DFT results

NiSi in Pnma, (100) cleavage, MnP-type structure, axes b < a < c, cut between atomic planes 0.87 Å apart, with Ni outermost on one side and Si on the other; RPBE on rescaled r2SCAN geometries (remark: not checked against measurements; may be of another magnetic state); Griffith work of fracture after relaxation in a 1×1 in-plane cell (both fracture surfaces together): 3.89 J m⁻²
Cu in Fm-3m, (211) cleavage, cut between atomic planes 0.73 Å apart; r2SCAN+rVV10 on r2SCAN geometries (remark: not checked against measurements); Griffith work of fracture after relaxation in a 1×1 in-plane cell (both fracture surfaces together): 4.19 J m⁻²; unrelaxed cleavage energy (total for both faces): 4.30 J m⁻²; rigid-block cohesive strength estimated at the separation of maximum traction in r2SCAN: 24.2 GPa
Ag in Fm-3m, (110) cleavage, cut between atomic planes 1.45 Å apart; RPBE on rescaled r2SCAN geometries (remark: not checked against measurements); Griffith work of fracture after relaxation in a 1×1 in-plane cell (both fracture surfaces together): 1.333 J m⁻²; unrelaxed cleavage energy (total for both faces): 1.369 J m⁻²; rigid-block cohesive strength estimated at the separation of maximum traction in r2SCAN: 8.78 GPa
Co in P63/mmc, cleavage through a sheet of Se on Co sites in the (0001) plane, 4.78 Se per nm² or 1 per 4 primitive cells of the plane, neutral cell, cut between atomic planes 1.98 Å apart; r2SCAN on rescaled PBEsol geometries (remark: not checked against measurements); relaxed work of separation W_sep (both surfaces combined): 2.65 J m⁻²
Ru in Fm-3m, cleavage on the (111) plane, cut between atomic planes 2.19 Å apart; PBEsol on rescaled r2SCAN geometries (remark: not checked against measurements); Griffith work of fracture after relaxation in a 1×1 in-plane cell (both fracture surfaces together): 5.54 J m⁻²; unrelaxed cleavage energy (total for both faces): 5.75 J m⁻²; rigid-block cohesive strength estimated at the separation of maximum traction in r2SCAN: 41.4 GPa
BaTiO3 in P4mm, (100) cleavage, tetragonal perovskite structure, cut between atomic planes 1.99 Å apart, with Ti and O outermost on one side and Ba and O on the other; PBEsol on rescaled r2SCAN geometries (remark: not checked against measurements; in r2SCAN the structure is unstable, or nearly so, even before it's strained; may depend on the slab's thickness); Griffith work of fracture after relaxation in a 1×1 in-plane cell (both fracture surfaces together): 2.13 J m⁻²; unrelaxed cleavage energy (total for both faces): 2.39 J m⁻²
NaCl in Fm-3m, (100) cleavage, cut between atomic planes 2.80 Å apart, with Na and Cl outermost on both sides; r2SCAN (remark: not checked against measurements); Griffith work of fracture after relaxation in a 1×1 in-plane cell (both fracture surfaces together): 0.413 J m⁻²; unrelaxed cleavage energy (total for both faces): 0.428 J m⁻²; theoretical cohesive strength for rigid-block separation: 3.51 GPa; displacement jump at peak traction: 0.45 Å; ideal work of separation per severed bond (no relaxation): 0.21 eV
Al in Fm-3m, cleavage fracture on a (111) plane decorated with Nb_Al substitutional defects, 3.63 Nb per nm² or 1 per 4 primitive cells of the plane, neutral cell, cut between atomic planes 2.30 Å apart; r2SCAN (remark: not checked against measurements); relaxed work of separation W_sep (both surfaces combined): 2.06 J m⁻²
NbC in Fm-3m, cleavage on the (110) plane, cut between atomic planes 1.58 Å apart, with Nb and C outermost on both sides; r2SCAN+rVV10 on r2SCAN geometries (remark: not checked against measurements; may depend on the slab's thickness; r2SCAN probably overstates the clean faces' magnetism); Griffith work of fracture after relaxation in a 1×1 in-plane cell (both fracture surfaces together): 7.01 J m⁻²
NiAl in Pm-3m, cleavage on the (100) plane, cut between atomic planes 1.43 Å apart, with Ni outermost on one side and Al on the other; r2SCAN (remark: not checked against measurements; r2SCAN probably overstates the clean faces' magnetism); Griffith work of fracture after relaxation in a 1×1 in-plane cell (both fracture surfaces together): 5.22 J m⁻²; unrelaxed cleavage energy (total for both faces): 5.36 J m⁻²; theoretical cohesive strength for rigid-block separation: 29.8 GPa; displacement jump at peak traction: 0.8 Å; ideal work of separation per severed bond (no relaxation): 0.46 eV
CoSi2 in Fm-3m, (100) cleavage, fluorite-type structure, cut between atomic planes 1.33 Å apart, with Co outermost on one side and Si on the other; r2SCAN+rVV10 on r2SCAN geometries (remark: not checked against measurements; r2SCAN probably overstates the clean faces' magnetism); Griffith work of fracture after relaxation in a 1×1 in-plane cell (both fracture surfaces together): 5.71 J m⁻²; unrelaxed cleavage energy (total for both faces): 5.75 J m⁻²; rigid-block cohesive strength estimated at the separation of maximum traction in r2SCAN: 31.9 GPa
TiC in Fm-3m, cleavage on the (111) plane, with a stepped cut in a cell of 6.12 × 6.12 Å at 60°; r2SCAN (remark: not checked against measurements; r2SCAN probably overstates the clean faces' magnetism); relaxed work of separation W_sep for the lowest-energy structure found with r2SCAN (both surfaces combined): 6.25 J m⁻²